DFT results

gaseous In(AsH3), name: (arsine)indium by B2GP-PLYP-D3(BJ)//ωB97X-D3(BJ) (remark: not checked against measurements) -> vertical ionization potential 5.26 eV, first adiabatic ionization energy 5.17 eV, EA_vert 0.26 eV, adiabatic electron affinity 0.37 eV, anion vertical electron detachment energy (VEDE) 0.37 eV